the mercury zinc sulfide HgZn2S3 [C2] was studied in GGA-PBEsol, where its lowest zone-center optical phonon frequency (negative if imaginary) equals 45.60 cm-1, its average high-frequency dielectric constant equals 8.747, its average lattice thermal conductivity at 300 K equals 3.049 W m-1 K-1, its mean phonon thermal conductivity κ_ph at 300 K, excluding phonon-isotope scattering equals 3.079 W m-1 K-1 and its static refractive index n(0) averaged over directions equals 2.958. the scandium indium nitride Sc3InN4 [Pmmm] was studied in r²SCAN, where its lowest zone-center optical phonon frequency (negative if imaginary) equals 129.9 cm-1.